DFT results

NiSrF6 in R-3m, rhombohedral, at 8 GPa by M11 → theoretical band gap 9.6 eV
ZnHgCdTe3 in P3m1, trigonal by mBJ → theoretical band gap 1.0 eV
PtIr2Zr in Cmmm, orthorhombic by HSE → theoretical band gap 0.0 eV
MgS in F-43m by LDA → theoretical band gap 3.4 eV
BeSrAsH in P3m1, trigonal by PBEsol+D3(BJ) → theoretical band gap 1.4 eV
Zn2MgS2Se in I-4m2, tetragonal by DD-r2SCANH → theoretical band gap 3.7 eV
CdB2GeO6 in R-3, rhombohedral by GW (G0W0@r2SCAN) → theoretical band gap 6.0 eV
Mg2Zn4Se3Te3 in P3m1, on the lattice of Cd2Zn4Se3Te3 by GGA-PBEsol → theoretical band gap 0.6 eV
VAu4 in I4/mmm, +3% biaxial strain in the (001) plane by HSE → theoretical band gap 0.0 eV
LiO2 in P21/c by HSE → theoretical band gap 2.1 eV
CdRbPBr3Cl3 in P1, triclinic by rev-vdW-DF2 → theoretical band gap 2.7 eV
CaRaSe2 in R-3m, rhombohedral by HISS → theoretical band gap 3.1 eV
rock-salt lead monoselenide, +5.4% shear strain between [001] and [110] by GGA-PBEsol → theoretical band gap 0.0 eV [measured: unstrained PbSe (halite, Fm-3m): band gap 0.27 eV]
chalcopyrite silver gallium disulfide in I-42d, tetragonal, -1.5% biaxial strain in the (110) plane by HSE → theoretical band gap 2.3 eV [measured: unstrained AgGaS2 (chalcopyrite, I-42d): band gap 2.7 eV (298 K)]
Sc3Sb2Se in P-3m1, on the lattice of Y3Sb2Se by HSE12s+SOC → theoretical band gap 0.0 eV
ordered Si0.5Ge0.5 in Pnnm, orthorhombic by LDA → theoretical band gap 0.4 eV [measured: Si0.5Ge0.5 (alloy, amorphous): optical gap 1.45 eV (film, hydrogenated a-Si,Ge:H, about 50 at.% Ge, glow discharge, Tauc plot)]